With DD-r²SCAN, we obtain for the (Cu_{i} + C_{O}) complex in alpha-aluminum oxide (most stable geometry for each charge state) (remark: the spin is unsure; not checked against measurements) a relaxation volume at charge +1, Fermi level at the top of the valence band of 14.7 Å^3 and a V_rel (q = +1, EF = CBM) of 22.8 Å^3. With LAK on r²SCAN geometries, we obtain for GaSb (F-43m) with Te on 1.56% of the Sb sites (2.7×10²⁰ cm⁻³) (periodic array of neutral dopants, at the undoped r2SCAN+rVV10 lattice, no spin-orbit coupling) (remark: not checked against measurements) an impurity scattering potential for electrons (rms matrix element times cell volume) at q = 0.89 Å⁻¹ and 0.18 eV from the conduction band edge of 99 eV Å³. Calculations on hexafluorobutadiene adsorbed on Si(111), with one Cl on each top Si atom (coverage 0.87 per nm², intact) with rev-vdW-DF2//r²SCAN+rVV10 (remark: not checked against measurements) yield an energy of adsorption, negative when adsorption is favorable of -0.27 eV. Calculations on an O atom (neighbours Ga at 1.83 Å (which has 4 O), Ga at 1.84 Å (4 O), Zn at 2.02 Å (4 O)) in non-crystalline Ga-Zn oxide of metal composition Ga:Zn = 2:1 (defect-free, melt-quenched sample 7, broadened by 1 eV, energy scale aligned to the experimental peak of ZnO) with LAK with a full core hole on r²SCAN geometries (remark: such values missed their lab check; a learned potential made the glass) yield an O K-edge onset energy (σ = 0.25 Mb) of 532.69 eV, an E_centroid (O K-edge XAS, 528–548 eV) of 538.56 eV and an O K-edge absorption peak energy (single peak) of 535.6 eV. With r2SCAN, we obtain for interstitial Ir in beta-Si3N4 (space group P63/m) (charge +3) (remark: such values missed their lab check) a N 1s binding-energy shift from the defect-free crystal in the initial-state approximation (average of 6 atoms 2.3 Å from the defect center) of 3.06 eV and a N 1s binding-energy shift from the defect-free crystal in the initial-state approximation (average of 3 atoms 3.3 Å from the defect center) of 1.37 eV. With rev-vdW-DF2, we obtain for adsorbed NO on Ru(0001) (cyclopentadienyl precoverage 1.9 nm⁻²) (A = 1.59 nm²) a net QTAIM charge on the adsorbate of -0.78 e, a ΔΦ (after minus before adsorption) of 0.21 eV and a highest unscaled harmonic adsorbate frequency ω_max of 1326 1/cm. Calculations on the oxidative addition of H2O to Ir(hfac)(CO) in the gas phase, giving IrH(hfac)(OH)(CO) (hfac: hexafluoroacetylacetonate) with ωB97M-V//ωB97X-D3(BJ) (remark: this method missed its lab check on transition metals' reaction enthalpies) yield a ΔHr(T = 298 K) of -118.8 kJ mol⁻¹, a ΔG of reaction at 100 °C and 1 bar of -62.4 kJ mol⁻¹, a ΔG of reaction at 200 °C and 1 bar of -47.2 kJ mol⁻¹, a ΔG of reaction at 300 °C and 1 bar of -32.1 kJ mol⁻¹ and a ΔG of reaction at 400 °C and 1 bar of -17.2 kJ mol⁻¹. With HSE06, we obtain for the point defect C_{O} in cubic indium(III) oxide (M_tot = 0 μ_B at q = +6, M_tot = 1 μ_B at q = +5) (remark: it has rearranged away from the named sites; one charge is never the lowest (negative U); an unsure charge correction) a (5+/6+) level relative to the valence band maximum of 1.47 eV and a (5+/6+) level's depth below the conduction band minimum of 1.14 eV. Calculations on an O atom (neighbours Ga at 1.90 Å (which has 4 O), Ga at 2.00 Å (3 O), Ga at 2.02 Å (3 O), In at 2.31 Å (6 O); 2.87 Å from the defect) at an O vacancy holding one H (charge -1; as H on metal; the missing O was bonded to 3 Ga; nearest metals Ga at 2.0 Å, Ga at 2.2 Å, Ga at 2.2 Å, Ga at 3.4 Å and In at 3.5 Å) in amorphous In-Ga oxide (In:Ga = 1:5) with r2SCAN (remark: not checked against measurements; a learned potential made the glass; it may ionize in a larger cell; metals trap two of the electrons, and in HSE06 such forms are almost never as stable as charge +1; without the cell's charged background, about 0.2 eV higher per unit of positive charge; with the core hole its sign may differ) yield an O 1s BE shift (initial state only) vs. mean O BE of the defect-free film of 0.52 eV and an O 1s binding energy shift without final-state effects, relative to the same atom in the absence of the defect of -0.58 eV. With r2SCAN, we obtain for a Zn atom (bonded to 4 O; 3.14 Å from the defect) at an O vacancy (charge +2; the missing O was bonded to 2 In and 2 Zn; nearest metals Zn at 1.9 Å, In at 1.9 Å, Zn at 2.0 Å, In at 2.5 Å and Zn at 3.0 Å) in non-crystalline In-Zn oxide of metal composition In:Zn = 1:2 (remark: such values missed their lab check; a learned potential made the glass) a C_Q(⁶⁷Zn) of 12.1 MHz and an EFG asymmetry parameter η of 0.78. Calculations on randomly distributed substitutional W on Ir sites in Ir-Al compound IrAl (space group Pm-3m) (12% of Ir sites, equivalent to 6.1 per 100 total lattice sites, no thermal vibrations, isotropic average) with PBEsol + Kubo-Greenwood (remark: spin-orbit coupling, which is left out, would probably raise it) yield an electrical resistivity in the T → 0 limit of 82.4 μΩ-cm and a ρ_res/c (c = defect concentration) of 13 μΩ cm per % of sites. With r²SCAN on HSE06 geometries, we obtain for the (Be_{B} + Al_{B}) complex in h-boron nitride (space group P63/mmc) (at the measured lattice, charge 0, spin 1/2, about C1 symmetry, nucleus: N with 2 B at 1.42 Å and 1 Al at 1.77 Å, 2.7 Å from the atom with the most spin) (remark: in a test radical the isotropic part was over 25% off the all-electron value) an isotropic hyperfine parameter A_iso of ¹⁴N of 8.34 MHz and a ¹⁴N anisotropic hyperfine constant b (A∥ = a + 2b) of 3.85 MHz. Calculations on the point defect Cd_{Ge} in cristobalite-like germanium diselenide (space group I-42d) with HSE06 (remark: the host's gap may be too narrow) yield a (2−/0) level relative to the valence band maximum of 1.13 eV and a (2−/0) level's depth below the conduction band minimum of 1.31 eV. Calculations on the reaction Mo(OH)Cl4* + H* → MoCl4* + H2O* on Mo/N-terminated β-Mo2N(001) with harmonic transition-state theory on optB88-vdW//rev-vdW-DF2 (remark: the same calculation in rev-vdW-DF2 missed its lab check on barriers; only an estimate, as no saddle converged) yield a log10 of the forward rate coefficient in s⁻¹ per surface site at 200 °C, for unit coverages of the reactants of -4.5, a log10 of the forward rate coefficient in s⁻¹ per surface site at 300 °C, for unit coverages of the reactants of -1.2, a log10 of the forward rate coefficient in s⁻¹ per surface site at 400 °C, for unit coverages of the reactants of 1.1 and a log10 of the reverse rate coefficient in s⁻¹ per surface site at 300 °C, for unit coverages of the reacting species of 0.7. Calculations on the gas-phase abstraction Hf(N(CH3)2)3Cp + H → Hf(CH3NCH2)(N(CH3)2)2Cp + H2 with r²SCAN-D4//ωB97X-D3(BJ) (remark: the same calculation in ωB97M-V missed its lab check on activation energies) yield an enthalpy of activation at 298 K (doublet pathway, from separated reactants) of -24.5 kJ mol⁻¹. Calculations on the (Va_{O} + N_{O}) complex in B1 magnesia (charge +2, spin 1/2, about C2 symmetry, nucleus: O with 6 Mg at 2.09 to 2.12 Å, 3.03 Å from the atom with the most spin, mean of 2 alike) with r²SCAN on HSE06 geometries (remark: in a test radical the isotropic part was over 25% off the all-electron value) yield a ¹⁷O A_iso of -3.26 MHz and a uniaxial hyperfine constant b of the oxygen-17 nucleus (A∥ = a + 2b) of -3.15 MHz. With RPBE, we obtain for O interface diffusion at the Mo(110) ∥ TiN(111) CSL interface (N termination) (surface cell ratio 14:13, misorientation 0.8°, ε1 = 0.2% and ε2 = -2.7% in TiN) (remark: the same calculation in r2SCAN missed its lab check; an idealized interface) an E_seg relative to the most stable bulk Mo site (negative = bound) of -1.80 eV. Calculations on a surface Co atom (bonded to 9 Co, and to Al of the adsorbate; 0.1 Å below the adsorbate-free surface's top heavy atom; one of 2 alike) beside the adsorbed product of the step AlCl3 → AlCl2* + Cl* on bare Co(0001) (coverage 1.19 per nm²) with PBEsol ΔSCF on r²SCAN+rVV10 geometries (remark: its lab check passed, but had no case like this; its calibration, in a metal, may not carry over; the product may have lower forms; about the mean of a spin-split line) yield a Co 2p3/2 binding energy (referenced to the Fermi level, calibrated to one measured line) of 778.25 eV. With r²SCAN ΔSCF on r²SCAN+rVV10 geometries, we obtain for a C atom (bonded to 3 H and B, and to Ir of the surface; one of 3 alike) of intact adsorbed BMe3 on clean Ir(111) surface (θ = 0.98 nm⁻²) (remark: not checked against measurements; at best metastable, as a reacted form is lower) a core-level C 1s binding-energy shift (relative to C bonded to 3 H and B in gaseous BMe3, after adding the adsorbate-free surface's work function) of -0.69 eV, an initial-state part of the C 1s shift (relative to C bonded to 3 H and B in gaseous BMe3, after adding the adsorbate-free surface's work function) of 2.38 eV and a final-state (screening) part of the C 1s shift (relative to C bonded to 3 H and B in gaseous BMe3, after adding the adsorbate-free surface's work function) of -3.07 eV. Calculations on the V_N–C complex in hafnium mononitride (space group Fm-3m) (C neighboring 6 Hf, incl. N vacancy formation, μ_C from CH4 with H2 as product, μ_N from pure N) with PBEsol on rescaled r²SCAN geometries (remark: not checked against measurements) yield a solution energy E_sol excluding zero-point energy of 2.69 eV and an E_sol incl. r2SCAN ZPE of 2.15 eV. With PBEsol on r²SCAN geometries, we obtain for calcium diffusion via vacancies in niobium trialuminide (space group I4/mmm) (Al-site substitutional–vacancy pair, vacancy also on the Al site) (remark: the same calculation in r2SCAN missed its lab check) a diffusion activation energy at constant vacancy concentration of 1.34 eV. Calculations on a substitutional chlorine impurity (Cl_O) in amorphous In-Ga-Zn-O of composition In:Ga:Zn = 2:1:1 (fourfold oxygen site, bonds of 1.86 and 1.88 Å to Ga, 2.10 Å to Zn and 2.14 Å to In before defect formation) with r2SCAN (remark: a learned potential made the glass; not checked against measurements; one site in one model) yield a Fermi level, counted upwards from the conduction band minimum, at which the ion takes two electrons and parts into a neutral O vacancy and a distant ion (charge +1) of 0.24 eV. Calculations on hafnium–oxygen bond rupture by H2O2 in water, with the oxygen–oxygen bond preserved, for the Hf(OSiH3)2(OH)–OSiH3 cluster representing hafnium silicate (3 additional explicit water molecules, 1 M etchant, pathway in which the metal first binds the incoming group) with ωB97M-V/SMD//B3LYP-D4 (remark: this method missed its lab check; the metal has fewer neighbors than in many solids, so may react far more easily than its film; the metal may hold too few waters; ωB97M-V's barriers on metals are below measured ones; forms with a further bridge, which can be much lower, were left out) yield a gas-phase electronic contribution to the activation free energy at 25 °C of 73.8 kJ mol⁻¹, a continuum solvation contribution to the Gibbs energy of activation at 25 °C of -9.1 kJ mol⁻¹, a zero-point vibrational energy (ZPVE) contribution to the Gibbs energy of activation at 25 °C of -6.9 kJ mol⁻¹, a thermal enthalpy correction to ΔG‡ (excluding ZPE) at 25 °C of -0.2 kJ mol⁻¹ and a −TΔS‡ at 25 °C of -1.4 kJ mol⁻¹. With transition-state theory with Eckart tunneling on PBE0-D3(BJ)//ωB97X-D3(BJ), we obtain for the gas-phase protolysis SiF2(NH2)2 + NH3 → SiF(NH2)3 + HF (remark: the same calculation in ωB97M-V missed its lab check on rates) a log₁₀ of the rate coefficient in cm³ molecule⁻¹ s⁻¹ at 100 °C in the high-pressure limit of -24.8, a log₁₀ of the rate coefficient in cm³ molecule⁻¹ s⁻¹ at 200 °C in the high-pressure limit of -22.5, a log₁₀ of the rate coefficient in cm³ molecule⁻¹ s⁻¹ at 300 °C in the high-pressure limit of -21.0 and a log₁₀ of the rate coefficient in cm³ molecule⁻¹ s⁻¹ at 400 °C in the high-pressure limit of -20.0. Calculations on an O atom (bonded to 3 In; 3.11 Å from the defect) (the higher in coupling of 2 such) at an O vacancy with one H 2.6 Å away (charge -1; as H on metal; the missing O was bonded to 1 In, 1 Ga and 1 Zn; the metals nearest to the vacant site are In at 1.5 Å, Ga at 1.6 Å, Ga at 2.6 Å, Ga at 3.5 Å and Ga at 3.6 Å) in a-InGaZnO4 with LAK on r²SCAN geometries (remark: such values missed their lab check; a learned potential made the glass; the structure isn't a minimum in HSE06; metals trap two of the electrons, and in HSE06 such forms are almost never as stable as charge +1) yield a nuclear quadrupole coupling constant C_Q of ¹⁷O of 4.66 MHz. Calculations on the aqueous conversion of [CoBr2(H2O)4] (octahedral, quartet) to [CoBr2(H2O)2] (tetrahedral, quartet) (reaction balanced with liquid water) with PBE0-D3(BJ)/SMD//B3LYP-D4 with no outer waters (remark: not checked against measurements) yield a standard Gibbs energy difference (products − reactants) at 25 °C of -10.1 kJ mol⁻¹. Calculations on an O atom (bonded to 2 In and 1 Ga; 3.23 Å from the defect) at an O vacancy (charge +2; the missing O was bonded to 4 In; nearest metals In at 2.2 Å, In at 2.4 Å, In at 2.6 Å, In at 2.7 Å and In at 3.5 Å) in non-crystalline In-Ga oxide of metal composition In:Ga = 2:1 with r2SCAN (remark: such values missed their lab check; a learned potential made the glass) yield a nuclear quadrupole coupling constant C_Q of ¹⁷O of 3.65 MHz and an EFG asymmetry parameter η of 0.86. With r2SCAN, we obtain for the point defect Mo_{i} in rhombohedral perovskite LAO (remark: the spin is unsure; a lower state may be missing; the guest may have taken a host atom's site) an unpaired-electron count n_unp at a net charge of +6 of 0.0, an unpaired-electron count n_unp at a net charge of +5 of 1, an unpaired-electron count n_unp at a net charge of +4 of 2, a local magnetic moment on the Mo atom in charge state +5, within its PAW sphere of 0.78 Bohr magnetons and a local magnetic moment on the Mo atom in charge state +4, within its PAW sphere of 1.54 Bohr magnetons. With rev-vdW-DF2 with HSE06 band edges, we obtain for interstitial Mg in orthorhombic Sb2Se3 (space group Pnma) (with the pure elements as reservoirs) (remark: a lower state may be missing; not checked against measurements) a formation energy with the Fermi level at midgap of -1.37 eV and a stable charge state q at midgap EF of 2 e. Calculations on the rearranged defect that started as C on the Pt site in diplatinum silicide (space group I4/mmm) with RPBE (remark: not checked against measurements; a host atom left its site as it relaxed) yield a relative formation energy of C (most stable site = 0) under extreme Pt-rich conditions, at which a native defect forms at no energy cost of 1.45 eV, a relative formation energy of C (most stable site = 0) under extreme Si-rich conditions, at which a native defect forms at no energy cost of 0.00 eV and a formation energy above that of the most favorable C site, for chemical potentials at the middle of their allowed range of 0.00 eV. Calculations on the (Va_{P} + Te_{P}) complex in zinc blende gallium(III) phosphide (charge +1, spin 1/2, about C1 symmetry, nucleus: Ga with 3 P at 2.36 to 2.44 Å and 1 Ga at 2.70 Å, 3.74 Å from the atom with the most spin) with HSE06 (remark: this charge is never the stable one) yield a net spin within the atom's Voronoi cell of 0.056 electrons, a s-projected spin magnetization within the atom's PAW sphere of 0.015 electrons, a p contribution to the site's PAW-sphere spin magnetisation of 0.025 electrons and a d-orbital spin population in the atom's PAW sphere of 0.009 electrons. With rev-vdW-DF2//r²SCAN+rVV10, we obtain for the etch step *OH + *OH → *O + H2O(g) (H2O forming from OH and a neighbouring OH; once the site has reacted with 2 HCl) on bare rutile TiO2(110) (1.15 nm² cell) (remark: not checked against measurements; sensitive to the slab's thickness; the initial surface may have a lower form) a reaction energy to the separated products of 1.90 eV and a surface reaction energy before product desorption of 0.41 eV.